DFT results

[r2SCAN+D3(BJ)] monoclinic Hg₂Te₂SeS₃ (#8) (remark: doubtful: the cell and its end members may not have kept one structure): energy of mixing from HgTeSe2 and HgTeS2 in the C2/m structure = 4.098 meV/atom